r2SCAN+rVV10 predicts that the band of the bend of OH bonded to Si (mixed with the Si-O stretch of OH bonded to Si; motion of the slab's own bonds; 4 modes per cell) at the reacting site before the step O-H* + SiMe2(NMe2)2 → O-SiMe(NMe2)2* + CH4 on OH-terminated α-cristobalite SiO₂(101) with 4.9 single Si-OH groups per nm² (simulation cell of 1.6 nm²) has a participation of the named motion in the band of 59 %. r2SCAN+rVV10 predicts that the band of the rock of CH3 bonded to Si (mixed with the wag of SiH2 bonded to C and Si; the higher in wavenumber of 2 such; 2 modes per cell) at the reacting site before the step SiH2CH3* → SiH* + CH4(g) (at two bonded surface atoms (Si-SiH2CH3 and Si-H)) on Si(110) with adsorbed H covering the rest of the surface (simulation cell of 1.3 nm²) has a participation of the named motion in the band of 59 %. r2SCAN+rVV10 predicts that the band of the bend of NH bonded to two Si (the lower in wavenumber of 2 such; 2 modes per cell) at the reacting site before the step N-H* + MoCl5 → N-MoCl4* + HCl on NH₂/NH-terminated β-Si₃N₄(0001) (6.0 NH₂ nm⁻², 6.0 NH nm⁻²) (simulation cell of 1.5 nm²) has a participation of the named motion in the band of 76 %.